Simulation summary

Q: What does r2SCAN give for elemental ruthenium [P63/mmc] ([0001] tensile test at a constant confining pressure of 8 GPa, other stresses relaxed, stress and strain measured from the hydrostatically compressed state) (remark: past the first instability in r2SCAN)?
A: The spacing of the Ru-Ru neighbours stretched most by the load at 10% strain in tension is 2.781 Å, the spacing of the Ru-Ru neighbours stretched most by the load at 12.5% strain in tension is 2.823 Å, the spacing of the Ru-Ru neighbours stretched most by the load at 15% strain in tension is 2.864 Å, the spacing of the Ru-Ru neighbours stretched most by the load at 17.5% strain in tension is 2.906 Å, the spacing of the Ru-Ru neighbours stretched most by the load at 20% strain in tension is 2.948 Å and the spacing of the Ru-Ru neighbours stretched most by the load at 22.5% strain in tension is 2.990 Å.